DFT results

| compound | space group | case | method | remark | result |
|---|---|---|---|---|---|
| AuCsSeS | P2/m | superlattice period 4 + 4 | MS1 | doubtful: it includes the strain energy of another functional's geometry | energy of formation -0.7 eV per atom |
| ordered Sn3Te0.5Se0.5 | Pmm2 | superlattice period 2 + 2 | GGA-PBEsol | - | volume 28 Å³ per atom |